## hexagonal ordered Hf₀.₇₅Zr₀.₂₅N (P6₃/mmc, No. 194)
r2SCAN results
average volume per atom: 11.7 Å³/atom